GGA-PBEsol run on V2Cu5Ni (P-4m2) finished: volume = 11.6 Å³/atom